Crystal	Space group	System	Theory	Remark	Result
SnB2O3F2	P31m	-	GGA-PBEsol	-	stiffness matrix element C13 15.06 GPa; stiffness matrix element C33 63.47 GPa; stiffness matrix element C44 27.18 GPa; Poisson's ratio (Hill) 0.202; polycrystalline longitudinal sound velocity 5.332 km s⁻¹; aggregate shear-wave velocity VS 3.260 km s⁻¹
Li3SbO4	I4/mmm, no. 139	-	GGA-PBEsol	-	stiffness matrix element C13 43.20 GPa; stiffness matrix element C33 89.26 GPa; stiffness matrix element C44 91.29 GPa; Poisson's ratio (Hill) 0.151; polycrystalline longitudinal sound velocity 6.631 km s⁻¹; aggregate shear-wave velocity VS 4.251 km s⁻¹
CaCdOS	P63mc	-	PBEsol+D3(BJ)	-	stiffness matrix element C13 57.88 GPa; stiffness matrix element C33 113.8 GPa; stiffness matrix element C44 30.27 GPa; Poisson's ratio (Hill) 0.328; polycrystalline longitudinal sound velocity 5.163 km s⁻¹; aggregate shear-wave velocity VS 2.612 km s⁻¹
CoPtCu6	P-6m2, no. 187	lattice fixed to that of CoPtNi6	GGA-PBEsol	-	stiffness matrix element C13 164.0 GPa; stiffness matrix element C33 407.0 GPa; stiffness matrix element C44 58.09 GPa; largest local spin magnetic moment μ_spin 1.355 μ_B; Poisson's ratio (Hill) 0.377; polycrystalline longitudinal sound velocity 5.355 km s⁻¹
MgMn4S3Se2	R3m	-	GGA-PBEsol	not the ground state	stiffness matrix element C13 32.61 GPa; stiffness matrix element C33 73.32 GPa; stiffness matrix element C44 12.22 GPa; largest local spin magnetic moment μ_spin 4.318 μ_B; Poisson's ratio (Hill) 0.362; polycrystalline longitudinal sound velocity 4.235 km s⁻¹
LiTaTe2	P63/mmc	-	WC	-	stiffness matrix element C13 37.27 GPa; stiffness matrix element C33 80.20 GPa; stiffness matrix element C44 38.15 GPa; Poisson's ratio (Hill) 0.237; polycrystalline longitudinal sound velocity 3.690 km s⁻¹; aggregate shear-wave velocity VS 2.165 km s⁻¹
LiBa2AgP2	P-6m2, no. 187	-	SOGGA11	-	stiffness matrix element C13 17.26 GPa; stiffness matrix element C33 56.76 GPa; stiffness matrix element C44 25.96 GPa; Poisson's ratio (Hill) 0.204; polycrystalline longitudinal sound velocity 3.999 km s⁻¹; aggregate shear-wave velocity VS 2.438 km s⁻¹
CaCoNiSn2	I-4m2, no. 119	-	DFT-LDA	-	stiffness matrix element C13 83.22 GPa; stiffness matrix element C33 135.6 GPa; stiffness matrix element C44 15.25 GPa; largest local spin magnetic moment μ_spin 0.471 μ_B; E_MAE (easy axis > 0) 0.011 meV per atom; Ku 0.094 MJ/m³
MgNa2SnSe4	I-4, no. 82	-	HSE06 hybrid DFT	doubtful: it relaxed to a cell whose proportions differ from the given one's by over 8%	stiffness matrix element C13 24.12 GPa; stiffness matrix element C33 22.29 GPa; stiffness matrix element C44 14.57 GPa; Poisson's ratio (Hill) 0.353; polycrystalline longitudinal sound velocity 3.215 km s⁻¹; aggregate shear-wave velocity VS 1.531 km s⁻¹
RhCo7	P-6m2, no. 187	-	GGA-PBEsol	-	stiffness matrix element C13 138.7 GPa; stiffness matrix element C33 461.9 GPa; stiffness matrix element C44 108.5 GPa; largest local spin magnetic moment μ_spin 1.751 μ_B; Poisson's ratio (Hill) 0.290; polycrystalline longitudinal sound velocity 6.396 km s⁻¹
MgScHf	I4mm	-	r2SCAN meta-GGA	-	stiffness matrix element C13 50.86 GPa; stiffness matrix element C33 85.07 GPa; stiffness matrix element C44 68.32 GPa; Poisson's ratio (Hill) 0.226; polycrystalline longitudinal sound velocity 4.558 km s⁻¹; aggregate shear-wave velocity VS 2.712 km s⁻¹
GdPdSn	P-62m, no. 189	lattice fixed to that of GdPdAl	r2SCAN meta-GGA	-	stiffness matrix element C13 130.1 GPa; stiffness matrix element C33 165.8 GPa; stiffness matrix element C44 69.12 GPa; largest local spin magnetic moment μ_spin 7.179 μ_B; Poisson's ratio (Hill) 0.342; polycrystalline longitudinal sound velocity 4.557 km s⁻¹
ordered Mg0.25Cd0.75Se0.25Te0.75	P3m1, no. 156	-	GGA-PBEsol	-	stiffness matrix element C13 29.69 GPa; stiffness matrix element C33 68.85 GPa; stiffness matrix element C44 10.91 GPa; optical transition energy (median) 4.237 eV; Poisson's ratio (Hill) 0.360; polycrystalline longitudinal sound velocity 3.360 km s⁻¹
CoPt4Zn	P4/mmm	-	rVV10	-	stiffness matrix element C13 162.7 GPa; stiffness matrix element C33 258.6 GPa; stiffness matrix element C44 81.79 GPa; largest local spin magnetic moment μ_spin 2.018 μ_B; orbital magnetic moment μL of the most magnetic species 0.047 μ_B; Poisson's ratio (Hill) 0.335
ZrPt2Ni	I4/mmm	-	r2SCAN meta-GGA	-	stiffness matrix element C13 175.7 GPa; stiffness matrix element C33 328.0 GPa; stiffness matrix element C44 103.7 GPa; Poisson's ratio (Hill) 0.319; polycrystalline longitudinal sound velocity 4.828 km s⁻¹; aggregate shear-wave velocity VS 2.488 km s⁻¹
TiMnIrCu	P42/mmc, no. 131	-	GGA-PBEsol	-	stiffness matrix element C13 166.7 GPa; stiffness matrix element C33 325.3 GPa; stiffness matrix element C44 128.5 GPa; largest local spin magnetic moment μ_spin 2.683 μ_B; Poisson's ratio (Hill) 0.297; polycrystalline longitudinal sound velocity 5.196 km s⁻¹
SiI3	R-3, no. 148	-	rev-vdW-DF2	-	stiffness matrix element C13 2.59 GPa; stiffness matrix element C33 17.98 GPa; stiffness matrix element C44 3.75 GPa; Poisson's ratio (Hill) 0.228
Pd3Bi	I4/mmm, no. 139	-	GGA-PBEsol	-	stiffness matrix element C13 137.0 GPa; stiffness matrix element C33 188.5 GPa; stiffness matrix element C44 38.45 GPa; Poisson's ratio (Hill) 0.403; polycrystalline longitudinal sound velocity 3.866 km s⁻¹; aggregate shear-wave velocity VS 1.562 km s⁻¹
ordered LiMg0.5Cd0.5As	P-4m2, no. 115	-	GGA-PBEsol	-	stiffness matrix element C13 29.26 GPa; stiffness matrix element C33 92.68 GPa; stiffness matrix element C44 36.49 GPa; Poisson's ratio (Hill) 0.221; polycrystalline longitudinal sound velocity 4.811 km s⁻¹; aggregate shear-wave velocity VS 2.878 km s⁻¹
NbMoCo6	P4/mmm, no. 123	-	GGA-PBEsol	-	stiffness matrix element C13 200.7 GPa; stiffness matrix element C33 353.7 GPa; stiffness matrix element C44 159.0 GPa; largest local spin magnetic moment μ_spin 0.946 μ_B; Poisson's ratio (Hill) 0.293; polycrystalline longitudinal sound velocity 6.516 km s⁻¹
PtTiGeSi	P4mm, no. 99	-	r2SCAN meta-GGA	-	stiffness matrix element C13 118.5 GPa; stiffness matrix element C33 303.6 GPa; stiffness matrix element C44 68.88 GPa; Poisson's ratio (Hill) 0.333
RbScTe2	R-3m, no. 166	-	AM05	-	stiffness matrix element C13 18.37 GPa; stiffness matrix element C33 56.40 GPa; stiffness matrix element C44 19.61 GPa; Poisson's ratio (Hill) 0.249; polycrystalline longitudinal sound velocity 3.375 km s⁻¹; aggregate shear-wave velocity VS 1.951 km s⁻¹
PbCdSnS3	P3m1, no. 156	-	GGA-PBEsol	-	stiffness matrix element C13 52.64 GPa; stiffness matrix element C33 92.52 GPa; stiffness matrix element C44 32.40 GPa; Poisson's ratio (Hill) 0.326; polycrystalline longitudinal sound velocity 4.000 km s⁻¹; aggregate shear-wave velocity VS 2.031 km s⁻¹
TaRh2Al	P4/mmm, no. 123	-	BEEF-vdW	-	stiffness matrix element C13 154.3 GPa; stiffness matrix element C33 326.6 GPa; stiffness matrix element C44 123.2 GPa; Poisson's ratio (Hill) 0.286; polycrystalline longitudinal sound velocity 5.526 km s⁻¹; aggregate shear-wave velocity VS 3.023 km s⁻¹